formula  method  ideal work of separation (W_sep) [J/m²]  shortest interfacial contact distance [Å]  interfacial dipole shift [eV]
C2/m Al2O3(100) on F-43m AlAs(100)  r²SCAN+rVV10  0.714  1.90  -1.61
orthorhombic bismuth indate (010) covered by rhombohedral boron subphosphide (10-11)  r²SCAN+rVV10  2.71  1.44  2.02